Formula, Symmetry, Case, Functional, Remark, Result
the reaction Ir(CH2CHCHCH2)(Cp)* → Ir(CH2CHCCH2)(Cp)* + H* on Ir(111) precovered with 5.6 CO per nm², -, 1.61 nm² cell, RPBE//rev-vdW-DF2, "the barrier may be too low, as DFT didn't follow the whole path; any barrier to entering the layer is left out; the saddle is mainly another motion than the bond's breaking", "apparent activation barrier, referenced to the gas-phase reactant 1.22 eV"
MgO, Fm-3m, "Li on Mg's site next to a vacancy of O, charge 0, spin 1/2, about C4v symmetry, nucleus: Mg with 5 O at 2.04 to 2.12 Å, 3.12 Å from the atom with the most spin, mean of 4 alike", DFT-HSE06, -, ²⁵Mg quadrupolar coupling constant C_Q 6.74 MHz; EFG asymmetry (V_xx − V_yy)/V_zz 0.22; site spin magnetisation (Voronoi-cell integration) 0.130 electrons; N_s↑ − N_s↓ in the atom's PAW sphere 0.006 electrons; local p-channel spin population (PAW-sphere projection) 0.007 electrons; N_d↑ − N_d↓ in the atom's PAW sphere 0.003 electrons
reaction Ru(C2H5)Cp(CO)2* → RuCp(CO)2* + C2H5* on Ru(10-15) precovered with 8.9 O per nm², -, slab area 1.69 × 10⁻¹⁴ cm² per cell, r²SCAN+rVV10//rev-vdW-DF2, "the same calculation in rev-vdW-DF2 missed its lab check on clean surfaces' barriers; the layer rearranges into a higher form than its reference, and a lower one may exist; the layer has a lower arrangement that the search missed; the program warned about an electronic state; the search may have missed a lower arrangement of the layer", activation energy from the adsorbed reactant 0.94 eV
"Ti(CH₃)(ads) on Al₃Ti(110) (Al-term., 5.7 Al(CH₃)/nm² preadsorbed)", -, slab area 1.4 × 10⁻¹⁴ cm² per cell, RPBE//rev-vdW-DF2, the same calculation in rev-vdW-DF2 missed its lab check on clean surfaces; the layer has a lower arrangement that the search missed; the search may have missed a lower arrangement of the layer, "energy of formation from Ti(s), CH₄(g) and H₂(g) 0.82 eV; adsorption energy difference from the bare surface (positive if weaker) -0.15 eV"
α-Al2O3, R-3c, "Zn on Al's site next to interstitial H, net spin 1 μB at charge +1 and 0 μB at charge 0", HISS, such values missed their lab check, emission linewidth at 0 K for electron capture by the +1 charge state 0.73 eV
"aqueous conversion of [Co(C7H5O2)(H2O)5]⁺ (octahedral, quartet, ligand bound by 1 carboxyl O) to [Co(C7H5O2)(H2O)4]⁺ (octahedral, quartet, ligand bound by 2 carboxyl O)", -, "balanced by liquid water; ligand, in any protonation state: benzoate", PBE0-D3(BJ)/SMD//B3LYP-D4 with no outer waters, not checked against measurements, standard free energy change ΔG° at 25 °C -2.5 kJ mol⁻¹
dissociation of adsorbed Ni(PF₃)₂ into adsorbed Ni(PF₃) and PF₃ on the Al-terminated Ni₂Al₃(10-11) surface, -, -, harmonic transition-state theory on optB88-vdW//rev-vdW-DF2, the same calculation in rev-vdW-DF2 missed its lab check on barriers, log10 k_fwd (s⁻¹) at 200 °C 1.4; log10 k_fwd (s⁻¹) at 300 °C 3.4; log10 k_fwd (s⁻¹) at 400 °C 4.8
ordered Hf₀.₅Zr₀.₅O₂, "Pc, #7", "Cr dopant on a Hf site (Cr(Hf)), polar orthorhombic, layer-by-layer Hf/Zr ordering on (001), defect charge +1, total spin 1/2, defect point group ≈ C1", DD-PBE0 on HSE06 geometries, may be spin-contaminated, sum of Cr atomic spin populations 1.17 electrons; sum of Hf atomic spin populations 0.01 electrons; sum of O atomic spin populations -0.19 electrons; sum of Zr atomic spin populations 0.01 electrons
CoSi2, Fm-3m, "randomly placed Co atoms on Si sites, 2.9 per 100 lattice sites, or 4% of the Si sites, begun with parallel moments", DFT-PBEsol, -, typical nearest-neighbour Co–Co separation 3.73 Å; typical nearest-neighbor distance from Co to Si 2.29 Å; typical nearest-neighbour Si–Si separation 2.64 Å
conversion of [Ti(PO₄)(OH)₃(H₂O)]²⁻ and H₃PO₄ to [Ti(HPO₄)₂(OH)₂(H₂O)]²⁻ and H₂O in the aqueous phase, -, "ligand, in any protonation state: phosphate", PBE0-D3(BJ)/SMD//B3LYP-D4 with 12 explicit outer waters, "not checked against measurements, and ωB97M-V/SMD's mean absolute error on binding constants is 2.5 log units", logarithmic equilibrium constant log K at 25 °C 5.3
quartz (SiO₂), "P3₂21, #154", "K interstitial adjacent to a B dopant on a Si site (Kᵢ–B(Si)), charge 0, atom: B with 4 O at 1.43 to 1.53 Å, part of the defect", r²SCAN ΔSCF, "such values missed their lab check, which had only other elements", B 1s core-level binding energy shift relative to substitutional B on the Si site in charge state -1 1.12 eV; initial-state contribution to the B 1s core-level shift relative to substitutional B on the Si site in charge state -1 1.17 eV; final-state component of the B 1s CLS (vs. B_Si with q = -1) -0.05 eV
Sb-doped zinc-blende AlN (8.33% of cations replaced), -, "cell and ions relaxed to zero stress, single Al₄₄Sb₄N₄₈ SQS cell", r²SCAN+rVV10, -, effective coordination number of aluminum 4.0; mean bond length around Al 1.899 Å; effective coordination number of antimony 3.8; mean bond length around Sb 2.167 Å; effective coordination number of nitrogen 3.8; mean bond length around N 1.906 Å
reaction Ni(Me-amd)2(g) + 4 H2O2(g) → Ni(s) + 4 CO2(g) + 4 HCN(g) + 11 H2(g), -, "Me-amd: N,N'-dimethylacetamidinate", CCSD(T) with measured sublimation enthalpies, -, reaction enthalpy at 298 K -6.37 eV
CuAu-type In₀.₅Ga₀.₅As, -, "Sn dopant on an In site adjacent to a C dopant on an As site (Sn(In)–C(As)), In and Ga in alternate (001) planes (the real alloy is mostly random), charge 0, atom: Sn with 1 C at 2.21 Å and 3 As at 2.65 to 2.67 Å, part of the defect", HSE06 ΔSCF on r²SCAN geometries, "such values missed their lab check, which had only other elements; one k-point can split like atoms by about 0.3 eV", Sn 3d core-level binding energy shift relative to substitutional Sn on the In site in charge state +1 -0.26 eV
BP, "F-43m, #216", "N_P at the B core of the 30° Shockley partial dislocation, Burgers vector 1/6⟨112⟩, line along ⟨110⟩, glide plane (111), core structure: glide set, with its core atoms paired along the line, one defect per 12.8 Å of line", HSE06 on r²SCAN geometries, not checked against measurements, equilibrium charge state q at the dislocation core for E_F = E_VBM + E_g/2 0.00 e; most stable charge state in the bulk with the Fermi level at mid-gap 0.00 e
the reaction Co(CH3C(O)CHC(CH2)O)(acac)2* → Co(acac)2* + CH3C(O)CHC(CH2)O* on Co(0001), -, acac: acetylacetonate, optB88-vdW//rev-vdW-DF2, "the same calculation in rev-vdW-DF2 missed its lab check; close to its periodic image, so may depend on the cell's size; only an estimate, as no saddle converged", activation energy from the adsorbed reactant 1.20 eV
oxygen interstitial defect in amorphous In-Ga-Zn oxide of metal composition In:Ga:Zn = 1:3:2, -, "where the defect of charge 0 is a peroxide species, each O coordinated to Ga and Zn, the first at 1.92 and 2.12 Å, the second at 1.89 and 2.00 Å, respectively", HISS, "a learned potential made the glass; not checked against measurements, and a related check on crystals missed; a single hole may be bound too weakly; one site in one model; includes a lasting rearrangement of the glass", effective electron–electron correlation energy U -1.03 eV
gaseous As(NH2), -, name: amidoarsenic, G0W0@ωB97X-D3(BJ)//ωB97X-D3(BJ), not checked against measurements; a ground state's spin is unsure, "ionization energy of occupied level 1, counted from the highest, degenerate levels grouped 7.9 eV; ionization energy of occupied level 2, counted from the highest, degenerate levels grouped 9.0 eV; ionization energy of occupied level 3, counted from the highest, degenerate levels grouped 10.4 eV; ionization energy of occupied level 4, counted from the highest, degenerate levels grouped 11.5 eV; ionization energy of occupied level 5, counted from the highest, degenerate levels grouped 12.3 eV; ionization energy of occupied level 6, counted from the highest, degenerate levels grouped 13.3 eV"
near-interface V_Si under pseudomorphic Ge on the (001) face of Si, -, "Si side of interface 1, 0.7 Å in, 2×Ge + 2×Si bonding", DFT-HSE06, one site in one model; one charge is only metastable; a nearby site is lower; a lower state of another sort isn't counted; this method missed its lab check, energy level above the valence band of germanium for a vertical change of charge state from -1 to -2 0.30 eV; relaxation energy after the vertical transition from charge -1 to -2 0.13 eV; energy level above the valence band of germanium for a vertical change of charge state from -2 to -1 0.04 eV; relaxation energy after the vertical transition from charge -2 to -1 0.13 eV; ΔQ (-1/-2) 2.9 amu^½ Å
a-InGaZnO (In:Ga:Zn = 2:3:1), -, "Ga atom (bonded to 4 O; 3.82 Å from the defect) at an O vacancy (charge 0; the missing O was bonded to 2 In and 2 Ga; nearest metals In at 1.9 Å, Ga at 1.9 Å, Ga at 2.4 Å, In at 2.4 Å and In at 3.6 Å)", LAK on r²SCAN geometries, such values missed their lab check; a learned potential made the glass, ⁷¹Ga quadrupolar coupling constant C_Q -12.2 MHz
hydroxylated bixbyite In₂O₃(111) (3.4 bridging OH nm⁻²), -, "reaction O-H* + O-In(NMe2)2* → (O)2In(NMe2)* + HNMe2 (later ligand exchange; following O-H* + In(NMe2)3 → O-In(NMe2)2* + HNMe2; the grafted In is bonded to two O of the surface), slab model with a 1.78 nm² lateral cell", ωB97M-V//r²SCAN+rVV10, not checked against measurements, "reaction energy ΔE before by-product desorption, products adsorbed 0.04 eV"
"third transition state in the aqueous cleavage of the Si-Si bond of SiF-Si at a corner of a ten-atom cage cut from silicon and capped with H, as on a (111) face (a cluster model of silicon) by water (helped by NH3)", -, "3 further explicit waters, etchant at 1 mol/L, associative path; at this point: H transfer", B3LYP-D4/C-PCM, -, r(Si–Si_leaving) 4.090 Å; unsigned wavenumber of the imaginary mode 775 cm⁻¹
W–O bond cleavage in WO₂(OH)-OWO₂OH (a cluster model of WO₃) by OH⁻ in aqueous solution, -, "6 more waters included explicitly, 1 mol dm⁻³ etchant, proceeds by hydrolysis", ωB97M-V/C-PCM//B3LYP-D4, "this method missed its lab check; the metal has fewer neighbors than in many solids, so may react far more easily than its film; the metal may hold too few waters; ωB97M-V's barriers on metals are below measured ones; forms with a further bridge, which can be much lower, were left out", "largest free energy barrier at 25 °C measured from the reactants or any preceding minimum 35.6 kJ mol⁻¹; log10 k (Eyring, per bond, k in s⁻¹, 25 °C, 1 M etchant) 6.5"
"HfO₂ (Pbcn, SG 60) with neodymium at 6.25% of cation sites, charge neutrality being kept by oxygen vacancies at 1.56% of oxygen sites", -, "polar-phase (001) in-plane lattice, ε_∥ = -2%, this phase in its lowest-energy epitaxial orientation, single quasirandom Hf₃₀Nd₂O₆₃ supercell", r²SCAN+rVV10, -, effective coordination number of neodymium 5.9; mean bond length around Nd 2.333 Å; effective coordination number of hafnium 5.7; mean bond length around Hf 2.073 Å; effective coordination number of oxygen 2.8; mean bond length around O 2.079 Å
the aqueous cleavage of the Si-N bond of Si(OSiH3)2(NH2)-NHSiH3 (a cluster model of silicon oxynitride) by F⁻ with NH4⁺, -, "3 further explicit waters, etchant at 1 mol/L, its parts already together, associative path", ωB97M-V/C-PCM//B3LYP-D4, this method missed its lab check, "Gibbs free energy of the third intermediate (adduct) relative to the separated reactants at 25 °C 27.4 kJ mol⁻¹; free energy of the H-transfer transition state TS4 relative to the isolated reactants at 25 °C 28.7 kJ mol⁻¹; Gibbs free energy of the fourth intermediate (adduct) relative to the separated reactants at 25 °C 24.6 kJ mol⁻¹; ΔG(TS5) vs. separated reactants (H transfer, 25 °C) 31.0 kJ mol⁻¹; Gibbs free energy of the fifth intermediate (adduct) relative to the separated reactants at 25 °C -9.4 kJ mol⁻¹; relative free energy of TS6 (Si-N scission, 25 °C, isolated reactants = 0) 3.4 kJ mol⁻¹"
reaction Rh(C2H4)2(acac)* → Rh(C2H4)(acac)* + C2H4* on Rh(211) precovered with 7.9 NH per nm², -, "1.78 nm² cell, acac: acetylacetonate", harmonic transition-state theory on rev-vdW-DF2, "this method missed its lab check on clean surfaces' barriers; a lower path, on which other bonds change too, may exist; may be too fast, as any rise to the separated fragments isn't counted", "log10 k_fwd (s⁻¹) at 200 °C -4.4; log10 k_fwd (s⁻¹) at 300 °C -1.1; log10 k_fwd (s⁻¹) at 400 °C 1.2; log₁₀ of the reaction probability per gas-surface collision at 300 °C, without blocking by the layer -8.9"
zinc telluride ZnTe, -, Nb dopant on a Zn site (Nb(Zn)), r²SCAN+rVV10, -, Bader charge of the Nb atom in charge state +1 1.21 e; Bader charge of the Nb atom in charge state 0 1.02 e; Bader charge of the Nb atom in charge state -1 0.80 e
rutile TiO₂, -, "Mg dopant on a Ti site adjacent to an Al dopant on a Ti site (Mg(Ti)–Al(Ti)), charge 0, spin 1/2, about C1 symmetry, nucleus: Ti with 6 O at 1.79 to 2.23 Å, 2.23 Å from the atom with the most spin", DFT-HSE06, "a lower, rearranged state exists", smallest-magnitude principal value of the ⁴⁷Ti hyperfine tensor 0.63 MHz; ⁴⁷Ti hyperfine matrix eigenvalue with the second-largest absolute value 0.93 MHz; largest-magnitude principal value of the ⁴⁷Ti hyperfine tensor 1.04 MHz; core-polarization (CP) term of the ⁴⁷Ti contact hyperfine interaction -0.24 MHz
the gas-phase protolysis MoF5 + HN(CH3)2 → Mo(N(CH3)2)F4 + HF, -, -, PW6B95-D3(BJ)//ωB97X-D3(BJ), the same calculation in ωB97M-V missed its lab check on transition metals' reaction enthalpies, enthalpy change from reactants to products at 298 K -56.4 kJ mol⁻¹
4H-SiC, "P6₃mc, #186", "Ru dopant on a Si site (Ru(Si)), 4H polytype, charge -1, spin 1/2, on the hexagonal site of Si, about Cs symmetry, nucleus: Si with 4 C at 1.87 to 1.90 Å, 3.09 Å from the atom with the most spin, mean of 2 alike", r²SCAN on HSE06 geometries, the isotropic part lacks core polarization, isotropic hyperfine interaction with the ²⁹Si nucleus -10.8 MHz; silicon-29 dipolar hyperfine coupling constant (A∥ − A_iso)/2 -0.74 MHz
gallium nitride GaN, -, "Mg dopant on a Ga site adjacent to a Fe dopant on a Ga site (Mg(Ga)–Fe(Ga)), charge-state-specific ground-state geometry", DFT-r2SCAN, not checked against measurements, "min eig(P_ij), elastic dipole tensor, q = -1, E_F − E_VBM = 0 (positive for expansion) 4.2 eV; second-largest principal value of the elastic dipole tensor P_ij at q = -1 with the Fermi level at the valence band edge (positive sign for expansion) 4.3 eV; largest principal value of the elastic dipole tensor in charge state -1 with the Fermi level at the VBM (positive for lattice expansion) 5.3 eV"
zinc oxide ZnO, -, "S dopant on an O site (S(O)), charge 0, C3v symmetry, local vibrational mode: the highest of 2, 2-fold degenerate, in a phonon gap", PBEsol at r²SCAN's lattice, "its lab check passed, but had no case like this", wave number within the harmonic approximation 355 cm⁻¹